First-principles data

* Cr$_{4}$MnAl in P4/mmm, #123: DFT (r2SCAN) Cr 3d orbital occupancy per atom 5.1, occupied Cr 3d band center relative to the Fermi level -2.67 eV, Mn 3d orbital occupancy per atom 5.5, occupied Mn 3d band center relative to the Fermi level -3.59 eV, Al 3p orbital occupancy per atom 2.4, occupied Al 3p band center relative to the Fermi level -3.73 eV
* Y$_{4}$RuZn$_{3}$ in Pmmm, #47: DFT (r2SCAN) bulk elastic modulus 74 GPa
* C$_{10}$H$_{10}$Br$_{2}$O$_{2}$ in Cc, #9: r2SCAN+rVV10 elastic modulus c$_{46}$ -2.5 GPa
* TaNb$_{6}$Sb in Amm2, #38: DFT (r2SCAN) interband imaginary permittivity ε″ at 3 eV 19, interband imaginary permittivity ε″ at 5 eV 16
* NiAs-type LaI: r2SCAN+rVV10 bulk elastic modulus 48 GPa
* C$_{24}$H$_{18}$Cl$_{4}$N$_{2}$O$_{8}$ in P-1, #2: r2SCAN+rVV10 elastic modulus c$_{44}$ 11.9 GPa, elastic modulus c$_{55}$ 13.7 GPa, elastic modulus c$_{66}$ 11.9 GPa, elastic modulus c$_{14}$ -2.7 GPa, elastic modulus c$_{15}$ -6.2 GPa, elastic modulus c$_{16}$ -2.5 GPa
* Ti$_{3}$VRh$_{2}$ in P4/mmm, #123: DFT (r2SCAN) magnetic moment 0.0 μ_B/atom
* Co$_{2}$RhAl$_{8}$ in Immm, #71: DFT (r2SCAN) elastic modulus c$_{44}$ 106 GPa, elastic modulus c$_{55}$ 82.4 GPa, elastic modulus c$_{66}$ 104 GPa
* Hf2TlC in P63/mmc: DFT (r2SCAN) plasma frequency 4.19 eV, RMS Fermi velocity 7.31 ×10⁵ m/s, ρ$_{0λ}$ product 21.1 ×10⁻¹⁶ Ω m², minimum plasma energy ħω_p 1.85 eV, plasma frequency along the direction where it is highest 4.96 eV, ρ × λ (best axis) 15.4 ×10⁻¹⁶ Ω m²
* Mn2O(PO4) in Pnma: r2SCAN+U V$_{zz}$ at the P nucleus -1.60 ×10²¹ V/m², (V$_{xx}$ − V$_{yy}$)/V$_{zz}$ at the P site 0.13
* Er$_{2}$Be$_{2}$GeO$_{7}$ in P-42$_{1}$m, #113: hybrid DFT (HSE06) (remark: 4f levels left out) calculated smallest direct gap 6.31 eV
* KNa$_{2}$BN$_{2}$ in I4/mmm, #139: DFT (r2SCAN) V$_{zz}$ at the K nucleus 2.32 ×10²¹ V/m², (V$_{xx}$ − V$_{yy}$)/V$_{zz}$ at the K site 0.00, K NQCC (absolute value) 3.39 MHz, position of the highest-frequency peak in the potassium NQR spectrum 1.69 MHz, V$_{zz}$ at the Na nucleus 0.62 ×10²¹ V/m², (V$_{xx}$ − V$_{yy}$)/V$_{zz}$ at the Na site 0.00
* Tl$_{5}$AsTe in P2$_{1}$/m, #11: r2SCAN+rVV10 mean Bader basin volume V$_{Bader}$ of Tl 31.6 Å³, mean Bader basin volume V$_{Bader}$ of As 28.5 Å³, mean Bader basin volume V$_{Bader}$ of Te 37.9 Å³
* Ca$_{4}$Ga$_{3}$Si in Pmm2, #25: DFT (r2SCAN) ratio of absorption cross-section to particle volume for a small sphere suspended in water at wavelengths of 400 to 700 nm 19 μm²/μm³, ratio of absorption cross-section to particle volume for a small sphere suspended in water at wavelengths of 700 to 1350 nm 8.1 μm²/μm³
* CaAt$_{2}$ in P-3m1, #164: r2SCAN+rVV10 effective mass of electrons 0.70 m_0
* Ba$_{3}$O$_{2}$ in I4$_{1}$md, #109: r2SCAN+rVV10 average QTAIM charge of O -1.47 e
* B20 PtAl: DFT (r2SCAN) bulk elastic modulus 204 GPa
* Sc$_{2}$Pd$_{2}$Zn$_{3}$ in C2/m, #12: DFT (r2SCAN) plasma frequency 4.45 eV, RMS Fermi velocity 4.94 ×10⁵ m/s, ρ$_{0λ}$ product 13.1 ×10⁻¹⁶ Ω m², minimum plasma energy ħω_p 3.63 eV, plasma frequency along the direction where it is highest 5.13 eV, ρ × λ (best axis) 10.4 ×10⁻¹⁶ Ω m²
* tetragonal Rb4PdSbCl12 in P4/mmm: r2SCAN+rVV10 net spin magnetisation including spin-orbit coupling 0.86 μB per formula unit
* CsCl-type ZrZn: DFT (r2SCAN) electronic DOS at the Fermi energy 0.16 per eV per atom
* Ta$_{6}$VFe$_{5}$ in Cmmm, #65: DFT (r2SCAN) volume magnetization μ$_{0M}$ 0.34 T, spin polarization at the Fermi level 17 %
* Y$_{2}$Ni$_{4}$SnGe$_{3}$ in P-4m2, #115: DFT (r2SCAN) 4d-projected local density of states at the Fermi level per eV per yttrium atom 0.66, 3d-projected local density of states at the Fermi level per eV per nickel atom 0.61, 5s-projected local density of states at the Fermi level per eV per tin atom 0.032, 5p-projected local density of states at the Fermi level per eV per tin atom 0.23, 4s-projected local density of states at the Fermi level per eV per germanium atom 0.032, 4p-projected local density of states at the Fermi level per eV per germanium atom 0.36
* Tl3Sc2PaTe6 in C2/m: r2SCAN+rVV10 DOS(E$_{F}$) (with SOC) 0.41 per eV per atom
* La$_{2}$NiS in Cmcm, #63: DFT (r2SCAN) ratio of absorption cross-section to particle volume for a small sphere suspended in water at wavelengths of 400 to 700 nm 29 μm²/μm³, ratio of absorption cross-section to particle volume for a small sphere suspended in water at wavelengths of 700 to 1350 nm 7.2 μm²/μm³
* Na$_{2}$SO$_{4}$ in Pnma, #62: DFT (r2SCAN) formation enthalpy -2.0 eV atom⁻¹ [measured: Na2SO4 (II): formation enthalpy = -2.0499 eV/atom (298 K)]
* Ca2PdCu4Ge3 in P-4m2: DFT (r2SCAN) unscreened intraband plasma energy 4.86 eV, unscreened plasma energy (minimum over polarisation directions) 2.70 eV, lowest-energy plasmon 13.84 eV, localized surface plasmon resonance quality factor −ε$_{1}$/ε$_{2}$ at 633 nm 0.74, solar absorptance α$_{s}$ (opaque) 35 %, visible transmittance T$_{vis}$ at a film thickness of 10 nm 39 %
* Ni$_{2}$SbAs in Pbcm, #57: DFT (r2SCAN) interband imaginary permittivity ε″ at 3 eV 8.6, interband imaginary permittivity ε″ at 5 eV 8.5
* Hf$_{3}$Pt$_{4}$ in R-3, #148: DFT (r2SCAN) elastic modulus c$_{11}$ 249 GPa, elastic modulus c$_{12}$ 186 GPa, elastic modulus c$_{13}$ 159 GPa, elastic modulus c$_{33}$ 320 GPa, elastic modulus c$_{44}$ 40.6 GPa, elastic modulus c$_{14}$ -0.5 GPa
* CsGaHP$_{3}$O$_{10}$ in C2, #5: DFT (r2SCAN) calculated direct-gap volume deformation potential a$_{V}$ -8.18 eV, bulk modulus of elasticity 69.9 GPa
* Th$_{2}$PbC in R-3m, #166: DFT (r2SCAN) interband imaginary permittivity ε″ at 3 eV 14, interband imaginary permittivity ε″ at 5 eV 6.9
* Na$_{2}$ZnS$_{2}$ in P2$_{1}$/c, #14: DFT (r2SCAN) r2SCAN gap without SOC 2.96 eV
* Ag$_{2}$InAsSe$_{4}$ in P1, #1: r2SCAN+rVV10 elastic modulus c$_{45}$ -3.3 GPa, elastic modulus c$_{46}$ 0.1 GPa, elastic modulus c$_{56}$ 0.2 GPa